Simulation summary

Formula & System & Theory & Remark & Result \\
\hline
surface reaction PF(ads) → F(ads) + P(ads) on Rh(211) & - & optB88-vdW//rev-vdW-DF2 & the same calculation in rev-vdW-DF2 missed its lab check & activation barrier from the adsorbed reactant 0.87 eV \\
the reaction OCHCHCO* → OCCHCO* + H* on Co(0001) & - & r²SCAN+rVV10//rev-vdW-DF2 & the same calculation in rev-vdW-DF2 missed its lab check & activation barrier from the adsorbed reactant 0.51 eV; energy of the transition state relative to the gas-phase reactant -1.88 eV \\
reaction SiC* → C* + Si* on Ru/Si-terminated CsCl-type RuSi(110) & - & RPBE//rev-vdW-DF2 & - & activation barrier from the adsorbed reactant 0.71 eV \\
dissociation of adsorbed Pt(PF3) into adsorbed Pt and PF3 on the Si-terminated (011) surface of PtSi (lattice parameters b < a < c) & - & rev-vdW-DF2 & this method missed its lab check & activation barrier from the adsorbed reactant 1.55 eV \\
bond scission of adsorbed W(C6H6)2 that gives W(C6H6)* and C6H6* on Si-terminated WSi2(112) with the tetragonal crystal structure & - & rev-vdW-DF2 & this method missed its lab check; the path may rise further; the barrier may be far too high, as the path may not begin at the reactant's lowest pose; only an estimate, as no saddle converged & activation barrier from the adsorbed reactant 2.15 eV; energy of the transition state relative to the gas-phase reactant 0.86 eV \\
the reaction CH3CH2O* → CH3CHO* + H* on Mo(110) & - & RPBE//rev-vdW-DF2 & - & activation barrier from the adsorbed reactant 0.93 eV \\
reaction Ru(cymene)(chd)* → Ru(cymene)* + chd* on Ru(0001) precovered with 0.6 cymene per nm² & 1.59 nm² cell, chd: 1,3-cyclohexadiene, cymene: p-cymene & r²SCAN+rVV10//rev-vdW-DF2 & the same calculation in rev-vdW-DF2 missed its lab check on clean surfaces' barriers; DFT didn't follow the whole path; the saddle is mainly another motion than the bond's breaking & activation barrier from the adsorbed reactant 3.98 eV; energy of the transition state relative to the gas-phase reactant 2.04 eV \\
reaction Ni(CH3N(CH3)CH2CHN(CH3)CH3)Cl2* → NiCl2* + CH3N(CH3)CH2CHN(CH3)CH3* on Ni-terminated δ-Ni2Si(100) (axes b < a < c) & - & optB88-vdW//rev-vdW-DF2 & the same calculation in rev-vdW-DF2 missed its lab check; the barrier may be far too high, as the path may not begin at the reactant's lowest pose & activation barrier from the adsorbed reactant 0.47 eV \\
CHOH(ads) → COH(ads) + H(ads) on hexagonal MoSi2(10-11) (Si termination) & - & rev-vdW-DF2 & this method missed its lab check; the barrier may be too low, as DFT didn't follow the whole path & activation barrier from the adsorbed reactant 0.76 eV \\
CH3OH(a) → CH2OH(a) + H(a) on the Al-terminated (001) face of θ-CuAl2 & - & r²SCAN+rVV10//rev-vdW-DF2 & the same calculation in rev-vdW-DF2 missed its lab check & activation barrier from the adsorbed reactant 1.62 eV; energy of the transition state relative to the gas-phase reactant 0.72 eV \\
BH2Cl(ads) → BH2(ads) + Cl(ads) on the Cu(111) surface & - & rev-vdW-DF2 & this method missed its lab check & activation barrier from the adsorbed reactant 0.30 eV; energy of the transition state relative to the gas-phase reactant -0.71 eV \\
Al(CH3CH(CH2)CH3)2(Me-amd)* → Al(CH3CH(CH2)CH3)(Me-amd)* + CH3CH(CH2)CH3* on the Al/Co-terminated CoAl(110) surface & Me-amd: N,N'-dimethylacetamidinate & optB88-vdW//rev-vdW-DF2 & the same calculation in rev-vdW-DF2 missed its lab check; the program warned about an electronic state; the saddle has no imaginary mode on a rigid slab & activation barrier from the adsorbed reactant 0.51 eV \\
reaction Ni(cyclo[C(CHCH3)CHCHCHCH])(EtCp)* → Ni(EtCp)* + cyclo[C(CHCH3)CHCHCHCH]* on Si-terminated NiSi2(111) & - & r²SCAN+rVV10//rev-vdW-DF2 & the same calculation in rev-vdW-DF2 missed its lab check & activation barrier from the adsorbed reactant 0.04 eV \\
reaction Al(CH3)* → Al* + CH3* on Al/Ni-terminated NiAl(110) precovered with 12.8 Al per nm² & simulation cell of 0.94 nm² in the surface plane & r²SCAN+rVV10//rev-vdW-DF2 & the same calculation in rev-vdW-DF2 missed its lab check on clean surfaces' barriers & activation barrier from the adsorbed reactant 0.69 eV; energy of the transition state less that on the clean surface, both relative to the gas -0.60 eV \\
breakdown of Ti(HBr)(NH2)Br3 already adsorbed on N/Ti-terminated TiN(100) into Ti(NH2)Br3* and HBr* & - & optB88-vdW//rev-vdW-DF2 & the same calculation in rev-vdW-DF2 missed its lab check; a bond is so stretched that an adsorbate may be little more than its pieces; freeing the products takes more than this barrier; only an estimate, as no saddle converged; a reactant or product has no intact minimum & activation barrier from the adsorbed reactant 0.05 eV \\
reaction Ta((CH3)3CN)(N(CH3)2)(NH)* → Ta((CH3)3CN)(NH)* + N(CH3)2* on N-terminated ε-TaN(10-11) & - & optB88-vdW//rev-vdW-DF2 & the same calculation in rev-vdW-DF2 missed its lab check; the saddle has no imaginary mode on a rigid slab; the barrier may be too low, as DFT didn't follow the whole path & activation barrier from the adsorbed reactant 1.07 eV \\
reaction Ir(acac)* → Ir(CH3C(O)CC(CH3)O)* + H* on Ir(111) & acac: acetylacetonate & RPBE//rev-vdW-DF2 & - & activation barrier from the adsorbed reactant 1.09 eV \\
the reaction SiHBr* → SiH* + Br* on W(110) & - & optB88-vdW//rev-vdW-DF2 & the same calculation in rev-vdW-DF2 missed its lab check & activation barrier from the adsorbed reactant 0.25 eV \\
breakdown of CHNH already adsorbed on Al/Ir-terminated IrAl(110) into CH* and NH* & - & rev-vdW-DF2 & this method missed its lab check & activation barrier from the adsorbed reactant 1.29 eV \\
SiH2Cl2(ads) → SiHCl2(ads) + H(ads) on Si-terminated NbSi2(10-12) & - & optB88-vdW//rev-vdW-DF2 & the same calculation in rev-vdW-DF2 missed its lab check & activation barrier from the adsorbed reactant 0.04 eV; energy of the transition state relative to the gas-phase reactant -0.75 eV \\
reaction Sc(cyclo[C(CH2)CHCHCHCH])(MeCp)2* → Sc(MeCp)2* + cyclo[C(CH2)CHCHCHCH]* on Al/Sc-terminated Al3Sc(111) & - & rev-vdW-DF2 & this method missed its lab check; a bond is so stretched that an adsorbate may be little more than its pieces; the path may rise further; the path may not begin at the reactant's pose; only an estimate, as no saddle converged & activation barrier from the adsorbed reactant 0.44 eV \\
the reaction AlF* → Al* + F* on Al-terminated γ-TiAl(110) & - & r²SCAN+rVV10//rev-vdW-DF2 & the same calculation in rev-vdW-DF2 missed its lab check; the saddle has no imaginary mode on a rigid slab; the energy of spin polarization is rev-vdW-DF2's; the slab's lower magnetic state isn't used & activation barrier from the adsorbed reactant 1.05 eV; energy of the transition state relative to the gas-phase reactant -1.57 eV \\
the reaction HfHN* → HfN* + H* on Hf/N-terminated HfN(100) & - & rev-vdW-DF2 & this method missed its lab check; the program warned about an electronic state & activation barrier from the adsorbed reactant 0.78 eV \\
formation of MoCl4* and Cl* from MoCl5* on the Mo/N-terminated β-Mo2N(001) slab & - & RPBE//rev-vdW-DF2 & it probably has a faster way to split & activation barrier from the adsorbed reactant 0.37 eV; energy of the transition state relative to the gas-phase reactant -4.36 eV \\